tetragonal ZnGaAlGeN4 (I-4) by HSE06 -> net magnetic moment 0.00 μB per atom
orthorhombic WTeO6 (Imma) by r2SCAN+U -> net magnetic moment 0.00 μB per atom
triclinic La3GdW6O24 (P1) by HSEsol (remark: the magnetic order is undecided) -> net magnetic moment 0.21 μB per atom
rhombohedral ZrNTe (R-3m) by r2SCAN -> net magnetic moment 0.00 μB per atom
monoclinic Cs2SiSe4 (C2/m) by HSEsol -> net magnetic moment 0.00 μB per atom
tetragonal Th2O3Te (P4/nmm) by r2SCAN+rVV10 -> net magnetic moment 0.00 μB per atom
rhombohedral Zr3Al4C6 (R-3m) by r2SCAN -> net magnetic moment 0.00 μB per atom
monoclinic Sr2Zr5N8 (C2/m) by r2SCAN -> net magnetic moment 0.00 μB per atom
Na2Si25C24H15I (P1) by HSEsol -> net magnetic moment 0.00 μB per atom
trigonal Ir14Zn14B (P3) by revTPSS -> net magnetic moment 0.00 μB per atom
CsGdIn7Ga3Te12 (I222) by r2SCAN+rVV10 (remark: the magnetic order is undecided) -> net magnetic moment 0.29 μB per atom
triclinic Zr7SnO16 (P1) by r2SCAN -> net magnetic moment 0.00 μB per atom